Simulation summary

## Cu2InTe4Y (P2/m)
HSE06 hybrid DFT results
m_e*: 0.15 m_e

## AgAuF6 (P312)
r2SCAN meta-GGA results
remark: doubtful
m_e*: 1.32 m_e

## K2S4ZnZr (P2/m)
GGA-PBEsol results
m_e*: 0.50 m_e

## Li2BiSbTe4 (P2/m)
GGA-PBEsol results
m_e*: 0.15 m_e